compound; space group; theory; remark; formation enthalpy [eV per atom]; experiment
SiSn; R3m; SevenNet-0 (machine-learned potential); -; 0.16; -
CaCu5-type Cu5La; -; rev-vdW-DF2; doubtful: it includes the strain energy of another functional's geometry; -0.15; formation enthalpy -75.7 kJ/mol (298 K)
Bi2CoO6Ti; No. 225; PBEsol; -; -1.61; -
S4Ta3; No. 12; PBE; -; -0.94; -
ordered ZnSe0.2Te0.8; No. 12; PBE; -; -0.22; -
Br3Cs2I3Sn; No. 160; SevenNet-l3i5 (machine-learned potential); -; -1.19; -
Hf2N2O; No. 3; SevenNet-l3i5+D3(BJ) (machine-learned potential); -; -2.28; -
AlGaInN3; No. 8; PBE; doubtful: it includes the strain energy of another functional's geometry; -0.53; -
CuIn2; No. 12; LAK; doubtful: it includes the strain energy of another functional's geometry; 0.14; -
Al5CoCu; No. 8; PBE; doubtful: it includes the strain energy of another functional's geometry; -0.13; -
MoP3TaV; No. 174; PBEsol; -; -0.89; -
ordered Ba0.5Sr0.5F2; No. 227; PBE; -; -3.89; -
Ga2Se3; R-3m; vdW-DF-C09; -; -0.49; Ga2Se3 (cubic, F-43m): formation enthalpy -408.8 kJ/mol (298 K)
TiNiZn2; Fm-3m; MACE-MPA-0 (machine-learned potential); -; -0.22; -
ordered Si0.5Ge0.5; No. 156; BLYP; -; 0.03; -
CrCuS4W; No. 10; MACE-MPA-0 (machine-learned potential); -; -0.42; -